According to GGA-PBEsol, Fe3Co4Pd3 [#156] has a density of electronic states g(E) within roughly 0.4 eV on either side of the Fermi level of 1.108 states/eV per atom, a spin polarisation in the vicinity of the Fermi level of -57.43 % and a highest spin magnetic moment among all atomic sites of 2.696 μB.

At the HSE level, Sc2AsSb(11-20) [#166] (thickness t = 7.9 Å) (remark: doubtful: it includes the strain energy of another functional's geometry) shows an E_surf of 1.2 J/m2.

According to WC, SrBiAsS6 [#149] has a formation enthalpy of -0.3 eV per atom.

At the MS-B86bl level, Sn4GeSi7 [#8] shows a density of electronic states g(E) within roughly 0.4 eV on either side of the Fermi level of 0.063 states/eV per atom.

According to EAM (force field), Ti2W(1 1 0) [#139] (thickness t = 9.0 Å) has an E_surf of 1.7 J/m2.

According to HSE, a two-dimensional structure of Ga2SeS has a conduction band minimum below the vacuum level of 3.4 eV.

At the GGA-PBEsol level, NbAu2(0 0 1) [#63] (thickness t = 12.0 Å) shows an E_surf of 1.3 J/m2.

At the HSE06+D3(BJ) level, a S_{Te} center (3-fold site) in alpha-bismuth telluride (1-in-21 replacement) shows a substitution energy E_sub of -0.1 eV.

At the r2SCAN+SOC level, Sr2PtZn(0 1 0) [#11] (thickness t = 6.6 Å) shows a work function of 2.8 eV.

At the HSEsol level, the (010) surface of LiPoO2Br [P21/m] (8.2 Å film) shows an ionization energy of 7.2 eV.

According to HSE, Hf2WSi2 [#127] (remark: doubtful: it includes the strain energy of another functional's geometry) has a formation enthalpy of -0.8 eV per atom.

According to r²SCAN, a Va_{S}^× center (site 6 of 8) in VMo2TaS8 [#156] (36-atom simulation cell) has a density of electronic states g(E) within roughly 0.4 eV on either side of the Fermi level of 0.226 states/eV per atom and a highest spin magnetic moment among all atomic sites of 0.968 μB.